Computed values

HSE06 hybrid DFT gives hydrogen interstitial near the heterointerface of an amorphous Hf0.5Zr0.5O2 film on amorphous SiO2 (0.1 Å deep in the amorphous Hf0.5Zr0.5O2 measured from interface #1, number of bonds: 1 to O for charge +1 e, 1 to Hf for charge -1 e) (remark: one site in one model; one charge is only metastable; its depth differs with its charge; this method missed its lab check) a transition level above valence band of amorphous Hf0.5Zr0.5O2 (+1/0) of 5.45 eV, a transition level below conduction band of amorphous Hf0.5Zr0.5O2 (+1/0) of -0.14 eV, a transition level above valence band of amorphous SiO2 (+1/0) of 6.23 eV and a transition level below conduction band of amorphous SiO2 (+1/0) of 1.25 eV.